Simulation summary

Within LAK, AlPd2 [Pnma, orthorhombic] (r2SCAN cell and atomic positions, with c > a > b) is found to have an average carrier speed at the Fermi level of 6.81 ×10⁵ m/s.

the Ga–Os pair (neutral atoms, isolated) (zero of energy at infinitely separated atoms, lowest electronic state obtained) was studied in scalar-relativistic CCSD(T) (remark: not checked against measurements; lacks spin-orbit coupling, which matters here), where its interaction energy at a separation of 2.2 Å equals -2.086 eV.

Within rev-vdW-DF2, ScCl3 adsorbed on the H-precovered (10.3 nm⁻²), Al/Sc-terminated Al3Sc(111) surface (simulation cell of 1.16 nm² in the surface plane) (remark: this method missed its lab check on clean surfaces) is found to have a surface binding energy of the adsorbate, Eb (negative if bound) of -2.43 eV and an adsorption energy relative to that on the clean surface (positive = destabilized) of 0.55 eV.

Li-Nb co-doped h-BN-like GaN (12.5% Li, 12.5% Nb of cation sites), constrained to be planar (fully relaxed, single Ga36Li6Nb6N48 SQS) was studied in PBEsol (remark: not checked against measurements), where its energy relative to the wurtzite-type (B4) structure equals 183.6 meV per formula unit.

Within HSE06, a pair made of an oxygen vacancy defect and a boron-for-silicon substitution in α-quartz O2Si (net spin moment: 0 μB for charge +1, 1 μB for charge 0, metastable defect configuration for charge 0) (remark: such values missed their lab check) is found to have a Franck–Condon relaxation energy in charge state +1 after a vertical transition from charge state 0 of 2.99 eV.

dissociative electron ionisation of an isolated BCl(OH) molecule giving neutral B(OH), Cl⁺ and 2 outgoing electrons was studied in ωB97M-V//ωB97X-D3(BJ) (remark: not checked against measurements), where its 0 K thermochemical threshold energy equals 16.00 eV.

Se-substituted InGaZnO4 (R3m, 6.25% of the O sublattice, 3.1×10²¹ cm⁻³) (crystal with Ga and Zn in separate layers, periodic array of neutral dopants, site beside 1 Ga and 3 Zn, at the undoped r2SCAN lattice, site symmetry 3m, no spin-orbit coupling) was studied in LAK on r2SCAN geometries (remark: not checked against measurements; another form is close in energy, and other methods may prefer it), where its host-band free-carrier density normalised to the dopant density equals 0.00.

Within rev-vdW-DF2, CH3NCH(ads) on Al-terminated CuAl2(001), θ phase is found to have a nearest-neighbour C_ads–Al_surf distance of 2.02 Å, a nearest-neighbour N_ads–Al_surf distance of 1.87 Å, a maximum C-H bond length within the adsorbate of 1.11 Å and a maximum C-N bond length within the adsorbate of 1.45 Å.

C2Cl5La4 [Immm, orthorhombic] (crystal structure from r²SCAN, cell edges a, b, c in order of increasing length) was studied in PBEsol (remark: without dispersion, so weakly bound layers or chains may lie too far apart), where its average carrier speed at the Fermi level equals 4.16 ×10⁵ m/s.

The reaction Si-CH3 + HCl → Si-Cl + CH4 of one molecule with one Si-CH3 bond in organosilicate glass (SiCOH) with one methyl group to three Si (modelled as Si30C10O55H30) (at one 1.83 Å bond picked as typical, with the attacked Si bonded to 3 O and 1 C, and the leaving C to 3 H and 1 Si at angles of 109°, 111° and 112° to the bond) was studied in r2SCAN+rVV10 (remark: this method missed its lab check on reaction energies; the glass is a bond-switching model), where its ΔrG at 25 °C and gas partial pressures of 1 bar each, with the by-product released as a gas equals -0.93 eV, its ΔrG at 400 °C and gas partial pressures of 1 bar each, with the by-product released as a gas equals -0.90 eV and its ΔrG at 900 °C and gas partial pressures of 1 bar each, with the by-product released as a gas equals -0.83 eV.

Within PBEsol, the band of the antisymmetric Ru-N stretch of NH bonded to N and two Ru (mixed with the skeletal bend at NH bonded to N and two Ru; one mode per cell) at the reacting site after the step N2H4 → NHNH2* + H* (N2H4 dissociates at a bond to H) on clean (0001) surface of ruthenium (lateral cell size 1.0 nm²) (remark: such values missed their lab check in r2SCAN+rVV10; the product may have lower forms) is found to have a harmonic vibrational frequency of 363 1/cm.

A pair made of hydrogen in an interstitial position and a nitrogen vacancy defect in GaN (charge +1, spin 1/2, about Cs symmetry, nucleus: Ga with 1 H at 1.79 Å and 3 N at 1.90 to 1.91 Å, 3.46 Å from the atom with the most spin) was studied in r2SCAN on HSE06 geometries (remark: this charge is never the stable one; the isotropic part lacks core polarization; in a test radical the isotropic part was over 25% off the all-electron value), where its isotropic hf interaction constant a of ⁶⁹Ga equals 107 MHz and its anisotropic part (A∥ − a_iso)/2 of the ⁶⁹Ga hyperfine interaction equals 9.42 MHz.

Fluorine in an interstitial position in Cu [Fm-3m, cubic] (ground-state site, F source: HF, by-product: H2) was studied in r2SCAN+rVV10 on rescaled r2SCAN geometries (remark: not checked against measurements), where its dissolution energy neglecting zero-point vibrations equals 3.07 eV and its ZPE-corrected solution energy (ZPE from r2SCAN) equals 3.01 eV.

Within optB88-vdW//rev-vdW-DF2, the reaction MoO(HCl)(NH)* → MoO(NH)* + HCl* on Mo/N-terminated β-Mo2N(001) (remark: the same calculation in rev-vdW-DF2 missed its lab check; the barrier may be far too high, as the path may not begin at the reactant's lowest pose; only an estimate, as no saddle converged) is found to have a forward activation barrier from the adsorbed reactant of 0.93 eV.

Within HSE06-D3(BJ)//r2SCAN+rVV10 with a ωB97M-V cluster correction, the etch step (*Si)2(*SiCl)Si• + HBr(g) → (*Si)2(*SiCl)SiBr + H(g) (the dangling bond taking Br from HBr) on Si(100)-(2×1) slab fully Cl-capped at the dimers, one Cl per dimer atom (lateral cell area of 1.18 nm²) (remark: not checked against measurements) is found to have a binding energy of the reactant on the surface before reaction (negative if bound) of -0.29 eV, a reaction energy ΔE = E(separated products) − E(separated reactants) of 0.20 eV, a reaction energy with products still adsorbed, relative to the separated reactants of 0.21 eV and an E_des of the gaseous product of -0.01 eV.

Within ωB97M-V//r2SCAN+rVV10, AlMe3 adsorbed on amorphous Si3N4 with 4.3 F and 4.3 NH per nm² (coverage 0.86 per nm², intact) (remark: not checked against measurements; one small patch, and a learned potential made the glass; counts from the monomer, though the vapour can be largely dimers; the surface is metastable, as it has a lower form) is found to have an adsorption energy, negative when adsorption is favourable of -1.08 eV.

Within ωB97M-V//ωB97X-D3(BJ), Lu⁺ production in the gas phase through e⁻ + LuCl → Lu⁺ + Cl + 2e⁻ (remark: not checked against measurements) is found to have a 0 K thermochemical threshold energy of 10.91 eV.

Within RPBE on r2SCAN+rVV10 geometries, a ferroelectric Pca2_1 Hf0.5Zr0.5O2(111) film sandwiched between Ru(0001) electrodes under short-circuit conditions (6 cation planes thick, ordered alloy, hcp Ru strained to fit the film, abrupt single-domain model, polarization counted from cubic fluorite, with La in place of all the outermost cations and 1/2 O removed for each outermost cation at its top interface, polarized away from the top interface) (remark: not checked against measurements) is found to have a top-contact Schottky barrier for electrons minus that of the stoichiometric contact of 0.63 eV.

Within rev-vdW-DF2, the BH2OC(CH3)(CHC(CH3)(O)) surface species on Ni(111) (remark: this method missed its lab check) is found to have a surface binding energy of the adsorbate, Eb (negative if bound) of -1.45 eV and a ΔEf [BH3(g)/H2O(g)/CH4(g)/H2(g) reference] of 2.11 eV.

Within scalar-relativistic MP2, the Co–Rb pair (neutral atoms, isolated) (lowest electronic state found, head-on collision, vs. center-of-mass energy) (remark: not checked against measurements) is found to have a turning-point distance for a collision energy of 100 eV of 1.005 Å, a turning-point distance for a collision energy of 300 eV of 0.799 Å, a turning-point distance for a collision energy of 1000 eV of 0.582 Å and a turning-point distance for a collision energy of 3000 eV of 0.4039 Å.

Within ωB97M-V//ωB97X-D3(BJ), gas-phase negative ion formation via e⁻ + IrF3(OH) → IrF2(OH) + F⁻ (remark: not checked against measurements) is found to have a 0 K thermochemical threshold energy of 0.35 eV.

a-In-Ga-Zn-O with an In:Ga:Zn atomic ratio of 4:1:1 was studied in DD-PBE0 (remark: a learned potential made the glass; larger cells give narrower gaps), where its theoretical band gap with tail states equals 2.96 eV.

Within r2SCAN, an O atom (bonded to 3 In and 1 Ga at 2.11 to 2.32 Å) in amorphous indium gallium zinc oxide with an atomic ratio of In:Ga:Zn = 3:1:2 (undefected host, quenched structure no. 4) (remark: such values missed their lab check; a learned potential made the glass) is found to have an oxygen-17 quadrupolar coupling C_Q of 2.13 MHz and an asymmetry ηQ of the quadrupole coupling tensor of 0.19.

The reaction Al* + 3 F* + HCOOH(g) → Al vacancy + AlF2(HCOO)(g) + HF(g) at a top Al atom (originally bonded to 3 O and 3 F) on fluorine-passivated α-Al2O3(0001) with 15.3 fluorine atoms per nm² (lateral cell area of 1.37 nm²) was studied in ωB97M-V//r2SCAN+rVV10 (remark: r2SCAN+rVV10 missed its lab check on which materials etch), where its overall reaction energy per removed atom equals 4.33 eV.